Q: What does transition-state theory on rev-vdW-DF2//r²SCAN+rVV10 (no better than guessing on published processes) give for the initial uptake of tetrakis(tert-butoxo)hafnium after the inhibitor (dimethylamino)trimethylsilane (100 Pa; a full layer wherever it stays) on bare Cu(111) surface relative to amorphous HfO2 with 6.7 OH nm⁻² (precursor partial pressure 10 Pa) (remark: this method missed its lab check on sticking probabilities; first steps on ideal surfaces, not a film's selectivity; one patch of a glass that a learned potential made; this approach missed its lab check on selectivity; uptake on HfO2 is rough)?
A: The log10 of the uptake rate ratio of Cu(111) to HfO2 at 150 °C is 15.0.

Q: What does HSE06 on r²SCAN geometries give for an O atom (bonded to 2 Ga and 1 Zn; 2.43 Å from the defect) at interstitial H (charge -1; as a hydroxyl; nearest metals Zn at 2.5 Å, Zn at 2.5 Å, Ga at 2.7 Å, In at 2.9 Å and Ga at 3.0 Å) in amorphous InGaZnO4 (remark: such values missed their lab check; a learned potential made the glass; it may ionize in a larger cell; metals trap two of the electrons, and in HSE06 such forms are almost never as stable as charge +1)?
A: The ¹⁷O quadrupole coupling constant (C_Q) is -5.67 MHz.

Task: estimate the rev-vdW-DF2 result for the CH3O(ads) layer on MoSi2(110) (tetragonal phase, Mo/Si-term.) (A = 1.25 nm²) (remark: not checked against measurements; the surface itself rearranges; at best metastable in rev-vdW-DF2; may be far too high, as forms that rebuild the surface were set aside).
Answer: adlayer formation energy per adsorbate at 11.2 nm⁻², from CH4(g), H2O(g) and H2(g) 0.79 eV and adlayer formation energy per adsorbate at 12.8 nm⁻², from CH4(g), H2O(g) and H2(g) 1.41 eV

Task: estimate the RPBE ΔSCF on r²SCAN+rVV10 geometries result for an N atom (bonded to H and 2 C) of intact adsorbed pyrrole on CoSi2(111) (bare, Si-Co-Si termination) (coverage 0.91 × 10¹⁴ cm⁻²) (remark: not checked against measurements).
Answer: core-level N 1s binding-energy shift (relative to N bonded to H and 2 C in gaseous pyrrole, after adding the adsorbate-free surface's work function) -1.18 eV